At the MACE-MPA-0 (machine-learned potential) level, IrCo2Ni (P4/mmm) (at 8 GPa) (remark: without LO-TO splitting) shows a top zone-centre optical mode of 247 cm-1. At the PW91 level, CsLi3S2 (P-3m1) (-2% biaxial strain in the (0001) plane) shows a cell volume per atom of 33.2 Å^3/atom.